Calculated properties

Cr1 Cu2 Ge1 Se4 (space group Pmn21, orthorhombic) by MACE-MPA-0 (machine-learned potential) → Voigt–Reuss–Hill shear modulus 11.07 GPa, Young's modulus E in the Hill approximation 31.15 GPa, Voigt-Reuss-Hill Poisson ratio ν_VRH 0.407, longitudinal sound velocity v_l (polycrystalline) 3.698 km/s, polycrystalline shear wave velocity 1.467 km/s, θ_D from the mean sound velocity 174.3 K
Ga4Al3Sb4As3 (space group Imm2) by GGA-PBEsol → Voigt–Reuss–Hill shear modulus 33.58 GPa, Young's modulus E in the Hill approximation 84.57 GPa, Voigt-Reuss-Hill Poisson ratio ν_VRH 0.259, empirical Vickers hardness estimate 5.070 GPa, longitudinal sound velocity v_l (polycrystalline) 4.614 km/s
Rb2LaBiSe4 (space group P2/m), at 1 GPa by PET-OMat-S (machine-learned potential) → Voigt–Reuss–Hill shear modulus 19.08 GPa, Young's modulus E in the Hill approximation 48.54 GPa, Voigt-Reuss-Hill Poisson ratio ν_VRH 0.272, longitudinal sound velocity v_l (polycrystalline) 3.400 km/s, polycrystalline shear wave velocity 1.904 km/s, θ_D from the mean sound velocity 196.9 K
Al1 Cr3 N2 (space group P63/mmc, hexagonal) by SevenNet-l3i5 (machine-learned potential) → Voigt–Reuss–Hill shear modulus 44.23 GPa, Young's modulus E in the Hill approximation 117.2 GPa, C11 151.5 GPa, C12 77.10 GPa, C13 86.53 GPa, C33 214.9 GPa
H6 Li1 Mn1 Rb2 (space group P-3m1, trigonal) by GGA-PBEsol → Voigt–Reuss–Hill shear modulus 10.49 GPa, Young's modulus E in the Hill approximation 26.15 GPa, C11 36.66 GPa, C12 12.22 GPa, C13 -1.09 GPa, C33 62.12 GPa
Hf4 Mn1 Ru1 (space group Pmmn, orthorhombic) by PET-OMat-S (machine-learned potential) → Voigt–Reuss–Hill shear modulus 64.96 GPa, Young's modulus E in the Hill approximation 168.6 GPa, Voigt-Reuss-Hill Poisson ratio ν_VRH 0.297, longitudinal sound velocity v_l (polycrystalline) 4.144 km/s, polycrystalline shear wave velocity 2.226 km/s, θ_D from the mean sound velocity 280.5 K
Al4 Fe5 V1 (space group P4/mmm, tetragonal) by SevenNet-l3i5 (machine-learned potential) → Voigt–Reuss–Hill shear modulus 89.12 GPa, Young's modulus E in the Hill approximation 231.8 GPa, C11 268.7 GPa, C12 154.4 GPa, C13 153.3 GPa, C33 284.4 GPa
Ba1 S1 Sr1 Te1 (space group R3m, rhombohedral) by PET-MAD-S 1.6+D3(BJ) (machine-learned potential) → Voigt–Reuss–Hill shear modulus 24.85 GPa, Young's modulus E in the Hill approximation 62.03 GPa, C11 70.79 GPa, C12 22.65 GPa, C13 29.11 GPa, C33 66.02 GPa
HfCo5 (space group Cmmm) by PET-OMat-S (machine-learned potential) → Voigt–Reuss–Hill shear modulus 76.59 GPa, Young's modulus E in the Hill approximation 199.4 GPa, Voigt-Reuss-Hill Poisson ratio ν_VRH 0.302, longitudinal sound velocity v_l (polycrystalline) 5.021 km/s, polycrystalline shear wave velocity 2.675 km/s, θ_D from the mean sound velocity 386.1 K
Au1 Ir3 (space group I4/mmm, tetragonal) by MACE-MPA-0 (machine-learned potential) → Voigt–Reuss–Hill shear modulus 121.0 GPa, Young's modulus E in the Hill approximation 320.2 GPa, C11 420.5 GPa, C12 237.6 GPa, C13 242.2 GPa, C33 432.8 GPa
CaIn (space group Pm-3m), on the lattice of CaLi by SevenNet-0 (machine-learned potential) → Voigt–Reuss–Hill shear modulus 7.36 GPa, Young's modulus E in the Hill approximation 20.05 GPa, C11 29.39 GPa, C12 21.46 GPa, C44 11.14 GPa, Voigt-Reuss-Hill Poisson ratio ν_VRH 0.361
Al3 S1 Se2 (space group P3m1, trigonal), cell parameters taken from Ga3Se2S by rev-vdW-DF2 → Voigt–Reuss–Hill shear modulus 21.49 GPa, Young's modulus E in the Hill approximation 53.62 GPa, C11 95.28 GPa, C12 25.37 GPa, C13 14.09 GPa
NiMo7 (space group P4/mmm) by MACE-MPA-0 (machine-learned potential) → Voigt–Reuss–Hill shear modulus 76.77 GPa, Young's modulus E in the Hill approximation 209.9 GPa, C11 379.3 GPa, C12 204.3 GPa, C13 212.7 GPa, C33 354.1 GPa
Mo8 Ni2 Ta1 (space group C2/m, monoclinic) by EAM (force field) → Voigt–Reuss–Hill shear modulus 97.57 GPa, Young's modulus E in the Hill approximation 252.0 GPa, Voigt-Reuss-Hill Poisson ratio ν_VRH 0.292, longitudinal sound velocity v_l (polycrystalline) 5.606 km/s, polycrystalline shear wave velocity 3.041 km/s, θ_D from the mean sound velocity 407.4 K
H7 N3 O2 Sn2 (space group P-1, triclinic) by rVV10 → Voigt–Reuss–Hill shear modulus 8.72 GPa, Young's modulus E in the Hill approximation 22.34 GPa, Voigt-Reuss-Hill Poisson ratio ν_VRH 0.281
Al1 As2 B5 N4 (space group R3, rhombohedral) by MACE-MPA-0 (machine-learned potential) → Voigt–Reuss–Hill shear modulus 59.79 GPa, Young's modulus E in the Hill approximation 155.5 GPa, C11 256.7 GPa, C12 102.0 GPa, C13 76.92 GPa, C33 171.8 GPa
CaPbTe2 (space group P4/mmm) by MACE-MPA-0 (machine-learned potential) → Voigt–Reuss–Hill shear modulus 21.44 GPa, Young's modulus E in the Hill approximation 53.87 GPa, C11 62.17 GPa, C12 33.35 GPa, C13 14.28 GPa, C33 83.52 GPa
S5 Sn6 (space group C2/m, monoclinic) by PET-OMat-S (machine-learned potential) → Voigt–Reuss–Hill shear modulus 11.50 GPa, Young's modulus E in the Hill approximation 30.98 GPa, Voigt-Reuss-Hill Poisson ratio ν_VRH 0.347, longitudinal sound velocity v_l (polycrystalline) 3.074 km/s, polycrystalline shear wave velocity 1.487 km/s, θ_D from the mean sound velocity 169.4 K
Cd6 S2 Se3 Te1 (space group Cm, monoclinic) by MACE-MPA-0 (machine-learned potential) → Voigt–Reuss–Hill shear modulus 13.65 GPa, Young's modulus E in the Hill approximation 36.84 GPa, Voigt-Reuss-Hill Poisson ratio ν_VRH 0.349, longitudinal sound velocity v_l (polycrystalline) 3.400 km/s, polycrystalline shear wave velocity 1.637 km/s, θ_D from the mean sound velocity 176.4 K
LaAlSe3 (space group Pm-3m) by SevenNet-l3i5 (machine-learned potential) → Voigt–Reuss–Hill shear modulus 38.31 GPa, Young's modulus E in the Hill approximation 98.49 GPa, C11 143.9 GPa, C12 42.86 GPa, C44 31.79 GPa, Voigt-Reuss-Hill Poisson ratio ν_VRH 0.285
Al1 In1 Na2 Se4 (space group I-4, tetragonal) by GGA-PBEsol → Voigt–Reuss–Hill shear modulus 7.76 GPa, Young's modulus E in the Hill approximation 21.18 GPa, C11 57.08 GPa, C12 24.75 GPa, C13 25.09 GPa
Cd3 O8 Si2 Sn1 (space group C2/m, monoclinic) by SevenNet-l3i5 (machine-learned potential) → Voigt–Reuss–Hill shear modulus 13.34 GPa, Young's modulus E in the Hill approximation 36.99 GPa, Voigt-Reuss-Hill Poisson ratio ν_VRH 0.386, longitudinal sound velocity v_l (polycrystalline) 3.770 km/s, polycrystalline shear wave velocity 1.624 km/s, θ_D from the mean sound velocity 221.5 K
V3Ta2Al (space group P4/mmm), on the lattice of V3W2Al by PET-OMat-S (machine-learned potential) → Voigt–Reuss–Hill shear modulus 63.28 GPa, Young's modulus E in the Hill approximation 172.0 GPa, C11 276.2 GPa, C12 184.8 GPa, C13 152.2 GPa, C33 302.6 GPa
O1 P8 Se11 (space group P1, triclinic) by MACE-MPA-0+D3(BJ) (machine-learned potential) → Voigt–Reuss–Hill shear modulus 9.21 GPa, Young's modulus E in the Hill approximation 23.68 GPa, Voigt-Reuss-Hill Poisson ratio ν_VRH 0.285
Hg2 Mg1 Mn2 Te5 (space group Imm2, orthorhombic) by PET-OMat-S (machine-learned potential) → Voigt–Reuss–Hill shear modulus 12.10 GPa, Young's modulus E in the Hill approximation 32.61 GPa, Voigt-Reuss-Hill Poisson ratio ν_VRH 0.348, longitudinal sound velocity v_l (polycrystalline) 3.019 km/s, polycrystalline shear wave velocity 1.457 km/s, θ_D from the mean sound velocity 150.2 K
Ag1 Al1 Se3 Zn1 (space group Cc, monoclinic) by PET-OMAD-S (machine-learned potential) → Voigt–Reuss–Hill shear modulus 20.92 GPa, Young's modulus E in the Hill approximation 56.15 GPa, largest normal-mode wavenumber at the simulation cell's Brillouin-zone center 369.5 1/cm, energy difference ΔE with respect to the Cm arrangement having 71% dissimilar-atom pairs -1.058 meV/atom, Voigt-Reuss-Hill Poisson ratio ν_VRH 0.342, longitudinal sound velocity v_l (polycrystalline) 4.119 km/s
C1 Ga2 Hf2 (space group R-3m, rhombohedral) by PET-MAD-S 1.6 (machine-learned potential) → Voigt–Reuss–Hill shear modulus 59.47 GPa, Young's modulus E in the Hill approximation 151.6 GPa, C11 225.8 GPa, C12 42.99 GPa, C13 41.88 GPa, C33 313.6 GPa
I1 Li1 (space group P63/mmc, hexagonal) by r2SCAN+D3(BJ) → Voigt–Reuss–Hill shear modulus 13.84 GPa, Young's modulus E in the Hill approximation 34.64 GPa, Voigt-Reuss-Hill Poisson ratio ν_VRH 0.252, longitudinal sound velocity v_l (polycrystalline) 3.148 km/s, polycrystalline shear wave velocity 1.813 km/s [experimental value: I1 Li1 (Fm-3m): longitudinal speed of sound = 2.85 km/s (298 K); I1 Li1 (NaCl structure, Fm-3m): shear modulus = 10.89 GPa (polycrystal, 298 K, Voigt-Reuss-Hill average of single-crystal constants, from single-crystal elastic constants), Young's modulus = 27.45 GPa (polycrystal, 298 K, Voigt-Reuss-Hill average of single-crystal constants, from single-crystal elastic constants), Poisson's ratio = 0.262 (polycrystal, 298 K, Voigt-Reuss-Hill average of single-crystal constants, from single-crystal elastic constants), transverse speed of sound = 1.609 km/s (polycrystal, derived from elastic constants and density, VRH average)]
monoclinic Cs2CdI4 (space group P21/m, monoclinic) by PET-MAD-S 1.6+D3(BJ) (machine-learned potential) → Voigt–Reuss–Hill shear modulus 4.23 GPa, Young's modulus E in the Hill approximation 11.03 GPa, Voigt-Reuss-Hill Poisson ratio ν_VRH 0.305, longitudinal sound velocity v_l (polycrystalline) 1.846 km/s, polycrystalline shear wave velocity 0.978 km/s, θ_D from the mean sound velocity 89.83 K
Ta4Re3 (space group I4/mmm) by PET-OMat-S (machine-learned potential) → Voigt–Reuss–Hill shear modulus 132.7 GPa, Young's modulus E in the Hill approximation 340.6 GPa, C11 456.9 GPa, C12 168.3 GPa, C13 170.9 GPa, C33 429.7 GPa
Fe3 In1 Mg2 (space group R-3m, rhombohedral) by PET-OMat-S (machine-learned potential) → Voigt–Reuss–Hill shear modulus 42.87 GPa, Young's modulus E in the Hill approximation 110.1 GPa, C11 147.3 GPa, C12 65.39 GPa, C13 51.34 GPa, C33 134.7 GPa
Au2 Nb1 (space group P6/mmm, hexagonal) by MACE-MPA-0 (machine-learned potential) → Voigt–Reuss–Hill shear modulus 62.31 GPa, Young's modulus E in the Hill approximation 168.9 GPa, C11 298.5 GPa, C12 168.8 GPa, C13 108.5 GPa, C33 378.1 GPa